Calculated properties

4H-silicon carbide in P6_3mc, interstitial Na atom, 4H polytype, +1 charge state, defect concentration 1×10²⁰ cm⁻³, free-carrier scattering neglected by HSE06 (partly with r2SCAN force constants) + T-matrix and Boltzmann transport (remark: the same calculation in r2SCAN missed its lab check on dopants that give free carriers; the defect's scattering is probably a little low; from a small supercell, whose images affect the defect strongly) -> mean defect scattering rate of 2 THz phonons 0.098 ns⁻¹, mean defect scattering rate of 3 THz phonons 0.52 ns⁻¹, mean defect scattering rate of 4 THz phonons 1.7 ns⁻¹, mean defect scattering rate of 6 THz phonons 10 ns⁻¹, mean defect scattering rate of 8 THz phonons 54 ns⁻¹, mean defect scattering rate of 12 THz phonons 140 ns⁻¹